Simulation summary

Ca₂CuFeO₃Se (space group P4/nmm) / DFT (PBEsol) / bulk elastic modulus: 95 GPa
C₂Hf₄N₃Zr (space group C2/m), (100) face, d_slab = 18.6 Å / DFT (r2SCAN) / density of states within about 0.2 eV of the Fermi energy: 0.221 states/eV per atom
Ag₄Al₇ (space group P1), magnesium replacing silver (site 2 of 4), substituted fraction x = 1/12 / DFT (r2SCAN) / density of states within about 0.4 eV of the Fermi energy: 0.290 states/eV per atom
CaFeO₅Ta (space group C2/c), neutral iron on the calcium site, periodic cell with 32 atoms / DFT (LDA) / calculated maximum bandgap in the neighbourhood of the Fermi energy: 0.589 eV / calculated HOMO-LUMO energy gap ΔE_HL: 0.120 eV
Ga₃La₃Rh₂ (space group P-62m) / SevenNet-0 (machine-learned potential) / E_f: -0.72 eV per atom
BaPt₃ (space group R-3m), (10-10) face, d_slab = 7.9 Å / DFT (PBEsol) (remark: doubtful) / density of states within about 0.2 eV of the Fermi energy: 0.825 states/eV per atom
Ag₄Ge₃SnSr₂ (space group C222) / DFT (r2SCAN) / lattice parameter along the a axis: 6.259 Å / unit cell dimension b: 6.287 Å / lattice parameter c: 11.47 Å
In3GaAs4 (space group Amm2), Cd substituting for In (site 2 of 4), 1 in 12 / DFT (r2SCAN) / lattice parameter along the a axis: 4.204 Å / unit cell dimension b: 16.96 Å / lattice parameter c: 12.08 Å / mean dopant–neighbour distance over the 4 closest atoms: 2.625 Å / relative change in volume per atom: -0.194 %
Mg₅O₆Zn (space group R32), phosphorus replacing oxygen (site 1 of 3), substituted fraction x = 1/24 / r²SCAN-L / total spin magnetic moment of the cell: 1 Bohr magnetons / maximum site-projected spin moment: 0.321 Bohr magnetons
O₂PbS₂SrZn₂ (space group P3m1), 2D sheet, 1L / rev-vdW-DF2 / calculated lowest direct band-gap energy E_dir: 0.849 eV
CoPtGe4 (space group R-3m), Ga substituting for Pt, 1 in 4 / DFT (LDA) / density of states within about 0.4 eV of the Fermi energy: 0.399 states/eV per atom
Ag₃CsF₆ (space group P1), neutral silver interstitial, periodic cell with 30 atoms / hybrid DFT (HSE06) / calculated maximum bandgap in the neighbourhood of the Fermi energy: 1.170 eV / total spin magnetic moment of the cell: 1 Bohr magnetons / maximum site-projected spin moment: 0.576 Bohr magnetons